Simulation summary

With r2SCAN+rVV10 with HSE06 band edges, we obtain for a RbCaF3(100) [Pm-3m]/Rb2CaH4(001) [I4/mmm] junction a valence offset (film less substrate) of -3.83 eV and a conduction offset (film less substrate) of 0.456 eV.
With r2SCAN+rVV10 with HSE06 band edges, we obtain for Fd-3m MgAl2O4(111) on Pnma SrCO3(001) a valence offset (film less substrate) of 0.842 eV and a conduction offset (film less substrate) of 1.71 eV.